Calculated properties

| crystal | symmetry | system | method | remark | formation energy E_f [eV] |
|---|---|---|---|---|---|
| AlIn2NP2 | P3m1, No. 156 | neutral antisite P on the N sublattice, 24-atom supercell, elemental reference states | LDA | doubtful: it includes the strain energy of another functional's geometry | -0.31 |
| O5ScSiY | C2, No. 5 | neutral interstitial Y, 32-atom supercell, elemental reference states | r²SCAN+rVV10 | doubtful: it includes the strain energy of another functional's geometry | 4.12 |
| MoVSeTe3 | P3m1 | neutral Mo-on-Te antisite (site 3 of 3), 24-atom cell, from the pure elements | rev-vdW-DF2 | - | 4.16 |
| Al9Nb3Ti4 | P4/mmm, No. 123 | neutral antisite Ti on the Al sublattice (next to 8 Al and 4 Ti), 32-atom supercell, elemental reference states | r2SCAN | - | -0.83 |
| Ge7Si3 | Cm, No. 8 | neutral Ge vacancy (site 1 of 4), 30-atom simulation cell, Ge-rich chemical potentials | PET-OMAD-S (machine-learned potential) | - | 2.36 |
| C2MoTa | P-6m2, No. 187 | neutral Ta vacancy, 36-atom supercell, elemental reference states | MACE-MPA-0 (machine-learned potential) | - | 3.94 |
| scheelite lutetium orthovanadate | - | neutral O vacancy, 24-atom supercell, elemental reference states | rSCAN | doubtful: it includes the strain energy of another functional's geometry | 5.21 |
| BrILa | P-6m2, No. 187 | neutral antisite Br on the I sublattice, 24-atom supercell, elemental reference states | PET-OMat-S (machine-learned potential) | doubtful: it includes the strain energy of another functional's geometry | -0.67 |
| H6LiSrTi | F-43m, No. 216 | neutral Sr vacancy, 36-atom supercell, elemental reference states | revPBE | doubtful: it includes the strain energy of another functional's geometry | 0.54 |
| Al2AsSb | R3m | neutral H interstitial, 28-atom cell, from the pure elements | PBEsol+D3 | doubtful: it includes the strain energy of another functional's geometry | 1.09 |
| CaCuP | P63/mmc | neutral Cu-on-P antisite, 24-atom cell, from the pure elements | PBEsol | - | 3.19 |
| Pt5Ru3 | C2/m, No. 12 | neutral Ru vacancy (next to 5 Pt and 7 Ru), 24-atom simulation cell, Ru-rich chemical potentials | optB88-vdW | doubtful: it includes the strain energy of another functional's geometry | 1.48 |
| CoMoNi3Si7 | R3m, No. 160 | neutral antisite Mo on the Si sublattice (site 7 of 7), 36-atom supercell, elemental reference states | SevenNet-0 (machine-learned potential) | - | -0.45 |
| ZrTi3Si8 | Amm2 | neutral Si vacancy (next to 4 Si and 4 Ti), 36-atom cell, from the pure elements | r2SCAN | doubtful: it includes the strain energy of another functional's geometry | 1.22 |
| Nb5Sb4 | I4/m, No. 87 | neutral O interstitial, 27-atom supercell, elemental reference states | SevenNet-0 (machine-learned potential) | - | -3.49 |
| AlInN3Sc | P3m1, No. 156 | neutral Al vacancy, 24-atom supercell, elemental reference states | rSCAN | doubtful: it includes the strain energy of another functional's geometry | 7.71 |